Calculated properties

compound  case  method  remark  result
aqueous Si-Br bond hydrolysis in the halogen-etched Si model cluster Si(SiH3)3-Br  cluster-continuum, 1 added explicit waters, pure H2O, addition–elimination via an adduct  LC-ωPBE-D3(BJ)/SMD//B3LYP-D4  this method missed its lab check; no saddle was found, so a constrained structure stands in for it  Gibbs energy of the second transition state relative to the separated reactants (Si-Br breaks and H transfer, 25 °C) 71.3 kJ/mol
aqueous cleavage of the Si-O bond of Si(OH)3-OSO2OH (a cluster model of SiO2 in sulfuric acid) by OH⁻ with N(CH3)4⁺  3 extra explicit H2O, [preassociated etchant] = 1 M, associative mechanism  ωB97M-V/C-PCM//B3LYP-D4  this method missed its lab check; no saddle was found, so a constrained structure stands in for it  Gibbs energy of the second transition state relative to the separated reactants (Si-O breaks and H transfer, 25 °C) -92.8 kJ/mol
the aqueous cleavage of the Si-O bond of Si(C6H5)(OH)2-OSiH3 (a cluster model of a low-k film or a silane's monolayer) by HF  3 further explicit waters, etchant at 1 mol/L, associative path  ωB97M-V/C-PCM//B3LYP-D4  this method missed its lab check; in ωB97M-V/SMD it lies below a neighboring minimum, so is no barrier from that side  Gibbs energy of the second transition state relative to the separated reactants (H transfer, 25 °C) 43.2 kJ/mol
OH⁻-induced splitting of Si(GeH3)(OH)2-GeH3 (SiGe model cluster) at its Si–Ge bond under aqueous conditions  2 extra explicit H2O, [etchant] = 1 M, associative pathway  LC-ωPBE-D3(BJ)/SMD//B3LYP-D4  this method missed its lab check; in ωB97M-V/SMD it lies below a neighboring minimum, so is no barrier from that side  Gibbs energy of the second transition state relative to the separated reactants (Si-Ge breaks, 25 °C) 7.2 kJ/mol
Si–O bond cleavage in Si(OSiH3)3-OSiH3 (SiO2 cluster model) by two HF molecules in aqueous solution  3 extra explicit H2O, [preassociated etchant] = 1 M, associative mechanism  LC-ωPBE-D3(BJ)/SMD//B3LYP-D4  this method missed its lab check; in ωB97M-V/SMD it lies below a neighboring minimum, so is no barrier from that side  Gibbs energy of the second transition state relative to the separated reactants (H transfer, 25 °C) 55.8 kJ/mol
aqueous cleavage of the Si-O bond of Si((CH2)3NH2)(OH)2-OSiH3 (a cluster model of a low-k film or a silane's monolayer) by acid hydrolysis with H3O⁺  3 extra explicit H2O, [etchant] = 1 M, associative pathway  ωB97M-V/SMD//B3LYP-D4  this method missed its lab check; in ωB97M-V/SMD it lies below a neighboring minimum, so is no barrier from that side  Gibbs energy of the second transition state relative to the separated reactants (H transfer, 25 °C) 57.3 kJ/mol; Gibbs energy of the third transition state relative to the separated reactants (Si-O breaks and H transfer, 25 °C) 48.5 kJ/mol
splitting of the silicon model compound SiH(SiH3)2-SiH3 at the Si-Si bond by the OH⁻ anion in water  3 extra explicit H2O, [etchant] = 1 M, associative pathway  DLPNO-CCSD(T)/CBS//B3LYP-D4 plus ωB97M-V/SMD solvation  this method missed its lab check  Gibbs energy of the second transition state relative to the separated reactants (Si-Si breaks, 25 °C) 63.8 kJ/mol
wet-etch scission of the Si-O linkage of the low-k or silane-monolayer model cluster Si(C(CH3)3)(OH)2-OSiH3 by HF  3 extra explicit H2O, [etchant] = 1 M, associative pathway  r²SCAN-D4/SMD//B3LYP-D4  this method missed its lab check; in ωB97M-V/SMD it lies below a neighboring minimum, so is no barrier from that side  Gibbs energy of the second transition state relative to the separated reactants (H transfer, 25 °C) 57.3 kJ/mol; Gibbs energy of the third transition state relative to the separated reactants (Si-O breaks, 25 °C) 57.9 kJ/mol
Si–Br bond scission in SiH3-Br by F⁻(aq)  3 extra explicit H2O, [etchant] = 1 M, associative pathway  LC-ωPBE-D3(BJ)/SMD//B3LYP-D4  this method missed its lab check; no saddle was found, so a constrained structure stands in for it  Gibbs energy of the second transition state relative to the separated reactants (Si-Br breaks, 25 °C) -24.5 kJ/mol